Simulation summary

## monoclinic HfO2 in P21/c, F on O's site next to a vacancy of O
DFT (r2SCAN) results
relative energy of the most stable configuration found at 3.95 Å separation (q = +3, closest pair set to zero): -0.11 eV
relative energy of the most stable configuration found at 3.99 Å separation (q = +3, closest pair set to zero): -0.15 eV
relative energy of the most stable configuration found at 4.76 Å separation (q = +3, closest pair set to zero): 0.01 eV
relative energy of the most stable configuration found at 4.99 Å separation (q = +3, closest pair set to zero): 0.00 eV

## Cd1 Mg2 O3 in P-3m1, cadmium vacancy
r²SCAN with HSE06 band edges results
emission linewidth at room temperature for electron capture by the -1 charge state: 0.62 eV

## Cu1 Ge2 La1 Mn1(101) surface in I-4m2, top layer half a plane of La, then Cu
DFT (r2SCAN) results
workfunction: 2.86 eV

## sinoite (Si$_2$ON$_2$), fluorine substitutional on oxygen
hybrid DFT (HSE06) results
remark: further charges may be stable
(1−/1+) CTL above the VBM: 3.92 eV
(1−/1+) CTL below the CBM: 2.67 eV

## orthorhombic CaPbO$_3$(001) surface, top layer 2 O, then O, from the bulk band edges
DFT (r2SCAN) results
CBM depth below vacuum: 4.99 eV

## Ag3BiO3 in I41, N on O's site, site 8b at 0.04 0.91 0.66
r²SCAN with HSE06 band edges results
acceptor ionization energy (1−/0): 1.10 eV
(1−/0) CTL below the CBM: 1.52 eV

## Al2 P4 S13 in P-1
r²SCAN+rVV10 results
exfoliation energy: 11.7 meV/Å²
E$_{exf}$: 47 meV atom⁻¹
ionization potential (IP) of the isolated layer: 6.49 eV
monolayer electron affinity: 3.74 eV

## H1 Na1, Schottky pair of positive- and negative-ion vacancies, rock-salt
hybrid DFT (HSE06) results
formation energy with the defects far apart and fully ionised: 1.85 eV

## cubic SrTiO$_3$, fluorine substitutional on oxygen, defect formation energy minimized over growth conditions
r²SCAN with HSE06 band edges results
remark: further charges may be stable; The perfect crystal gains by a distortion that a defect or a carrier set off in another calculation, so it is probably unstable at 0 K, and these numbers are for the undistorted form
formation energy (charge +1, Fermi level at VBM): -3.22 eV
formation energy (charge 0, Fermi level at VBM): 0.12 eV

## Ti$_2$SnC MAX phase(10-11) surface, top layer Sn, then Ti and C
DFT (r2SCAN) results
workfunction: 4.01 eV

## kyanite (Al$_2$SiO$_5$) in P-1, phosphorus substitutional on silicon, 2i position, fractional coordinates 0.21, 0.7, 0.07
DD-RSH-CAM results
(1−/1+) CTL above the VBM: 7.87 eV
(1−/1+) CTL below the CBM: 2.12 eV
(3−/1−) CTL above the VBM: 8.82 eV
(3−/1−) CTL below the CBM: 1.17 eV

## Hf2 S6 Te1 in C2/m, nickel substitutional on hafnium, defect formation energy minimized over growth conditions
r²SCAN+rVV10 with HSE06 band edges results
formation energy (charge +1, Fermi level at VBM): 1.65 eV
formation energy (charge 0, Fermi level at VBM): 1.49 eV
formation energy (charge -1, Fermi level at VBM): 2.01 eV
formation energy (charge -2, Fermi level at VBM): 2.78 eV